Simulation summary

niobium(III) nitride (NbN), thin film exposing the (10-10) face, approx. thickness 8 Å, Mo instead of the outermost Nb | GGA-PBE | density of states within about 0.2 eV of the Fermi level 0.515 states/eV per atom | spin polarisation near the Fermi level 39.69 %
(010) TaNbW2Mo2 surface [#38], film thickness 6.8 Å | GGA-PBEsol | density of states within about 0.2 eV of the Fermi level 0.952 states/eV per atom
rock-salt tantalum(IV) carbide [#225] | r2SCAN+rVV10 | density of states within about 0.2 eV of the Fermi level 0.297 states/eV per atom | mean Fermi velocity 10.13 10⁵ m/s
(10-10) TiNi2Al3 surface [#164], film thickness 7.2 Å | r2SCAN+rVV10 | density of states within about 0.2 eV of the Fermi level 0.852 states/eV per atom
(100) tetragonal diplatinum silicide surface, film thickness 9.9 Å | WC | density of states within about 0.2 eV of the Fermi level 0.440 states/eV per atom
(010) Zr2PtNi surface [#11], film thickness 6.3 Å | GGA-PBE | density of states within about 0.2 eV of the Fermi level 1.030 states/eV per atom
TiSnAs2Te2 [Imm2], (100) surface, 5.5 Å film | GGA-PBE | density of states within about 0.2 eV of the Fermi level 0.585 states/eV per atom
(10-10) RhCo surface [#166], film thickness 5.3 Å | r²SCAN | density of states within about 0.2 eV of the Fermi level 0.928 states/eV per atom | spin polarisation near the Fermi level -47.30 % | largest spin moment on one atom 2.252 μB
RuNiSi4 [P4/mmm], (101) surface, 9.5 Å film | r²SCAN | density of states within about 0.2 eV of the Fermi level 0.481 states/eV per atom
iron monoaluminide (FeAl) [#221], (110) face, film thickness 10.2 Å | GGA-PBE | density of states within about 0.2 eV of the Fermi level 1.025 states/eV per atom | spin polarisation near the Fermi level -51.38 % | largest spin moment on one atom 1.968 μB
(100) VRuN surface [#119], film thickness 10.1 Å | GGA-PBE | density of states within about 0.2 eV of the Fermi level 0.708 states/eV per atom
Ni3Cu [I4/mmm], (100) surface, 5.3 Å film | GGA-PBE | density of states within about 0.2 eV of the Fermi level 1.545 states/eV per atom | spin polarisation near the Fermi level -74.24 % | largest spin moment on one atom 0.709 μB
(001) alpha-tungsten silicide surface, film thickness 15.6 Å | GGA-PBEsol | density of states within about 0.2 eV of the Fermi level 0.362 states/eV per atom
(111) L12 La3In surface, film thickness 5.9 Å | GGA-PBE | density of states within about 0.2 eV of the Fermi level 1.388 states/eV per atom
AuIn4 [Ccce] | GGA-PBE | density of states within about 0.2 eV of the Fermi level 0.402 states/eV per atom
LiZrSiP [P4/nmm] | LDA | density of states within about 0.2 eV of the Fermi level 0.180 states/eV per atom | shear modulus (Hill average) 91.26 GPa | Young's modulus (Hill average) 215.8 GPa | elastic constant C11 251.8 GPa | elastic constant C12 73.21 GPa | elastic constant C13 61.26 GPa
Hg2PBr [#160], 2D sheet, 1 monolayer | PBE+D4 | density of states within about 0.2 eV of the Fermi level 0.083 states/eV per atom
(001) B1 hafnium(III) nitride surface, film thickness 11.3 Å | r²SCAN | density of states within about 0.2 eV of the Fermi level 0.290 states/eV per atom
(0001) α-dititanium trioxide surface, film thickness 9.3 Å | LDA | density of states within about 0.2 eV of the Fermi level 1.047 states/eV per atom
carborundum (SiC) [#194] | GGA-PBEsol | density of states within about 0.2 eV of the Fermi level 0.118 states/eV per atom
NiPdGe2 [Pmn21], (010) surface, 11.3 Å film | LDA | density of states within about 0.2 eV of the Fermi level 0.453 states/eV per atom
CoFe, thin film exposing the (010) face, film thickness ~10 Å, {110}-oriented with respect to the parent cubic axes, W in place of the outermost Fe | GGA-PBEsol | density of states within about 0.2 eV of the Fermi level 1.239 states/eV per atom | spin polarisation near the Fermi level -47.26 % | largest spin moment on one atom 2.653 μB
(100) SrAuSi3 surface [#107], film thickness 8.9 Å | r²SCAN (remark: doubtful) | density of states within about 0.2 eV of the Fermi level 0.218 states/eV per atom
(110) Heusler Ni2MnSn surface, film thickness 8.6 Å | LDA | density of states within about 0.2 eV of the Fermi level 0.669 states/eV per atom | spin polarisation near the Fermi level -30.48 % | largest spin moment on one atom 3.990 μB
(110) ordered Ba0.1Sr0.1Ca0.8 surface [#83], film thickness 6.2 Å | r²SCAN (remark: doubtful) | density of states within about 0.2 eV of the Fermi level 1.291 states/eV per atom
(11-20) NiCuIn surface [#156], film thickness 4.3 Å | LDA | density of states within about 0.2 eV of the Fermi level 0.801 states/eV per atom
(110) B2 MnRh surface, film thickness 6.3 Å | GGA-PBEsol | density of states within about 0.2 eV of the Fermi level 1.216 states/eV per atom | spin polarisation near the Fermi level 42.66 % | largest spin moment on one atom 3.634 μB
(100) Lu2Pd2In surface [#127], film thickness 11.3 Å | LDA (VWN) (remark: doubtful) | density of states within about 0.2 eV of the Fermi level 0.552 states/eV per atom
(111) Al3Ag surface [#221], film thickness 11.6 Å | revPBE | density of states within about 0.2 eV of the Fermi level 0.424 states/eV per atom
CoCu [#187] | PW91 | density of states within about 0.2 eV of the Fermi level 1.064 states/eV per atom | mean Fermi velocity 2.987 10⁵ m/s | spin polarisation near the Fermi level -66.96 % | largest spin moment on one atom 1.511 μB
Mo [Im-3m], (110) surface, 8.9 Å film | r²SCAN | density of states within about 0.2 eV of the Fermi level 0.865 states/eV per atom
(100) HfZr2N3 surface [#12], film thickness 13.7 Å | GGA-PBE | density of states within about 0.2 eV of the Fermi level 0.353 states/eV per atom